Within DFT-r2SCAN, Ta2NbCo9 in R-3m is found to have a magnetization of 0.46 T and a spin polarization at EF of -90 %. Within DFT-r2SCAN, Sr2Ca in Cmcm is found to have a magnetization of 0.001 T and a spin polarization at EF of -42 %. Within DFT-r2SCAN, V2FePt in P4/mmm is found to have a magnetization of 0.20 T and a spin polarization at EF of 23 %. Rb3Ce2PuS6 in C2/m was studied in r2SCAN+rVV10, where its magnetization equals 0.23 T.